When an unsupported (010) nanosheet comprising 6 cationic layers of orthorhombic Pca21-HfO2 (c as the polar axis, unpassivated) is calculated with one-shot HSE06 on r²SCAN+rVV10 orbitals and geometries (remark: not checked against measurements; the k-mesh can miss a band edge), the IP (average of both sides) is 8.18 eV, the E_vac − E_CBM averaged over both faces is 2.68 eV and the calculated E_g (counting any surface states) is 5.51 eV.
We ran r²SCAN+rVV10 with PBEsol's Born charges and ε∞ on rutile TiO2 ((111) film strained 50% of the way to the lattice of SnO2, space group Cc, the ideal rutile cell's axes a ≤ b, single domain at 0 K and fixed strain) (remark: this method missed its lab check; the cell is polar, so this may be a frozen ferroelectric's response; r2SCAN+rVV10 missed a lab check of how strain shifts anatase's soft mode; undoped rutile TiO2 comes out much too soft) and found that its change in out-of-plane polarization from 0 to 1 MV/cm, for the softer sign of the field is 25.29 μC/cm2 and its capacitive energy density at 1 MV/cm (E ⊥ film plane, softer bias direction) is 11.69 J/cm³.
When the gas-phase dissociation Sb(vinyl)Cl2 → SbCl2 + C2H3 is calculated with CCSD(T)//ωB97X-D3(BJ) (remark: not checked against measurements), the D_0 is 2.83 eV.
When GaN (space group #186) (wurtzite-type, sheared along [-12-10] on (10-11) with the remaining stresses relaxed to zero) is calculated with RPBE (remark: not checked against measurements), the engineering shear strain at peak shear stress is 31.5 %.
We ran r²SCAN+rVV10 on the band of the antisymmetric Si-N stretch of NH bonded to two Si (mixed with the bend of NH bonded to two Si; motion of the slab's own bonds; 9 modes per cell) on β-Si3N4(0001) with 6.0 Cl and 6.0 NH per nm² (1.5 nm² cell) (remark: such values missed their lab check in r2SCAN+rVV10) and found that its harmonic frequency ω of the band's lowest-frequency mode is 962 cm^-1 and its highest harmonic frequency in the band is 977 cm^-1.
When atomic H adsorbed on Mo(110) precovered with 2.3 C6H6 per nm² (1.75 nm² cell) is calculated with RPBE//rev-vdW-DF2 (remark: the same calculation in rev-vdW-DF2 missed its lab check on clean surfaces; the clean surface's cell may differ in width), the adsorption energy relative to that on the clean surface (positive = destabilized) is 0.07 eV.
We ran ωB97M-V//ωB97X-D3(BJ) on gaseous Mg(NH2) (name: amidomagnesium) and found that its Mg 3s contribution to the orbital occupied by the extra electron at the optimized anion geometry is 77 %, its N 2s contribution to the orbital occupied by the extra electron at the optimized anion geometry is 5 %, its N 2p contribution to the orbital occupied by the extra electron at the optimized anion geometry is 4 %, its excess-electron MO fraction outside the free atoms' occupied AO shells (optimized anion) is 14 % and its excess-electron orbital RMS radius (optimised anion) is 2.5 Å.
When the transition state in the aqueous cleavage of the Ge-H bond of GeH(GeH3)2-H (a cluster model of germanium) by HF (no further explicit waters, etchant at 1 mol/L, direct path with no adduct; at this point: Ge-F forms, Ge-H breaks and H transfer) is calculated with B3LYP-D4/C-PCM, the germanium–hydrogen separation along the bond to the leaving group is 1.919 Å, the imag. freq. (abs. value) is 504 cm^-1, the length of the partially formed Ge-F bond is 2.412 Å and the ∠(incoming group···central atom–leaving group) is 65 °.